La2Fe2P2N (C2/m) was studied in AM05 (remark: doubtful: it includes the strain energy of another functional's geometry), where its E_form equals -1.17 eV atom⁻¹.
Within mBEEF, Ir3RhV12 (Fm-3, #202) (remark: doubtful: it includes the strain energy of another functional's geometry) is found to have an E_form of -0.55 eV atom⁻¹.
La5SSe4 (I4/mmm, #139) was studied in r2SCAN, where its E_form equals -2.29 eV atom⁻¹.
Within GAM, Sr3Ca3Sn2Si (P-62c) is found to have an E_form of -0.14 eV atom⁻¹.
Pt4Cu3 (I4/mmm) was studied in r²SCAN+SOC (remark: doubtful: it includes the strain energy of another functional's geometry), where its E_form equals -0.10 eV atom⁻¹.
Within r2SCAN, Ag4Sn (I4/m) is found to have an E_form of 0.02 eV atom⁻¹.
Au3CaZn3 (P63/m, #176) was studied in r2SCAN, where its E_form equals -0.39 eV atom⁻¹.
La2PdPtGa4Al8 (I4/mmm) was studied in rMS-RPBEl (remark: doubtful: the cell isn't fully relaxed), where its E_form equals -0.69 eV atom⁻¹.
HfPtS4 (C2/m) was studied in PET-MAD-S 1.6+D3(BJ) (machine-learned potential), where its E_form equals -1.18 eV atom⁻¹.
AgBa2Sr (Pnma, #62) was studied in HSE06 (remark: doubtful: it includes the strain energy of another functional's geometry), where its E_form equals -0.13 eV atom⁻¹.
Within HSE06, BaZrPd2Sb2 (P-3m1) (remark: doubtful: it includes the strain energy of another functional's geometry) is found to have an E_form of -1.08 eV atom⁻¹.
CaAsSe3 (P1) was studied in LDA (remark: doubtful: it includes the strain energy of another functional's geometry), where its E_form equals -0.76 eV atom⁻¹.
RhPtCu2 (R3m) was studied in PET-OMAD-S (machine-learned potential), where its E_form equals -0.04 eV atom⁻¹.
Y3Cu2 (Cmmm) was studied in mBEEF (remark: doubtful: it includes the strain energy of another functional's geometry), where its E_form equals -0.22 eV atom⁻¹.
Cu2PdY4Zn (R-3m, #166) was studied in SOGGA (remark: doubtful: it includes the strain energy of another functional's geometry), where its E_form equals -0.38 eV atom⁻¹.
Au2InY (P63/mmc, #194) was studied in HSE06 (remark: doubtful: it includes the strain energy of another functional's geometry), where its E_form equals -0.76 eV atom⁻¹.